Simulation summary

With r²SCAN, we obtain for CrTiSbO6 in P42nm, No. 102 a ΔHf of -2.4 eV per atom.

Calculations on Li4SnS4 (lithium orthothiostannate) in C2, No. 5 with GGA-PBEsol yield a ΔHf of -1.0 eV per atom.

With r²SCAN, we obtain for TaON (tantalum oxynitride) in P21/m, No. 11 a ΔHf of -2.1 eV per atom.

With HSE, we obtain for LiNiF4 in P-421m, No. 113 a ΔHf of -2.4 eV per atom.

With r²SCAN, we obtain for YbBiO4 in Fddd, No. 70 a ΔHf of -1.9 eV per atom.

With r²SCAN, we obtain for K2Li4O3 in P4/nmm, No. 129 a ΔHf of -1.7 eV per atom.

With r2SCAN+rVV10, we obtain for Pb(OH)2·H2O in P21 a ΔHf of -1.1 eV per atom.

With r²SCAN, we obtain for CuCr2S4 (copper thiochromite) in Fd-3m, No. 227 a ΔHf of -0.9 eV per atom.

Calculations on SiO2 (silicon dioxide) in Ama2, No. 40 with r²SCAN yield a ΔHf of -3.0 eV per atom. In experiments on SiO2 (α-quartz, P3121), the formation enthalpy is -911 kJ/mol (298 K).

With r²SCAN, we obtain for Ba2CoF6 in I4/mmm, No. 139 a ΔHf of -3.5 eV per atom.

Calculations on H3SBr in R3m, No. 160 with rev-vdW-DF2 yield a ΔHf of -0.2 eV per atom.

Calculations on CaB2O4 (calcium metaborate) in I-4, No. 82 with r²SCAN yield a ΔHf of -2.8 eV per atom. Experimentally, CaB2O4 (Pbcn) has a formation enthalpy of -3.075 eV/atom (298 K).

Calculations on NaSrCu2P2 in P63/mmc, No. 194 with r²SCAN yield a ΔHf of -0.7 eV per atom.

With r2SCAN+U, we obtain for CoWF6 in C2, No. 5 a ΔHf of -2.6 eV per atom.

With r²SCAN, we obtain for KTiS2 in P63/mmc a ΔHf of -1.6 eV per atom.

Calculations on CdGeO3 in I-4 with r²SCAN yield a ΔHf of -1.6 eV per atom.